Computed values

r2SCAN+rVV10 gives O3 adsorbed on α-quartz SiO2(0001) with 9.7 geminal silanols per nm² (coverage 0.70 per nm², intact) a shortest hydrogen bond (O-H···O, from the surface's H to the acceptor) of 2.16 Å and a largest change in O-O bond length on adsorption of 0.003 Å.